a-HfO2 with an areal fluorine density of 6.7×10¹⁴ cm⁻², ligand transfer F* + Zn(C2H5)2 → C2H5* + ZnF(C2H5), which hands C2H5 to a top Hf atom (originally bonded to 5 F and 1 O), 1.19 nm² cell | RPBE//r2SCAN+rVV10 (remark: r2SCAN+rVV10 missed its lab check on barriers; a higher saddle may lie on the way; one patch of a glass that a learned potential made; the barrier may be largely the molecule's release from another site; the surface is metastable, as it has a lower form) | ΔE‡ relative to the adsorbed state 1.04 eV | energy of the TS referenced to the separated reactants 1.54 eV | backward barrier from the adsorbed product state 0.60 eV | overall activation energy with desorption included, taken as the largest climb from any state to a later one 1.54 eV
polar orthorhombic (Pca21) HfO2 with Y on 6.25% of the cation sites and compensating vacancies on 1.56% of the O sites, (001) film at -1% biaxial strain, one quasi-random Hf30Y2O63 cell, single domain, axis 1 the long one and 3 along the polarization as counted from fluorite | DFT-LDA (remark: not checked against measurements) | piezoelectric charge constant d33,f of a clamped film, perpendicular to the film plane -2.87 pm/V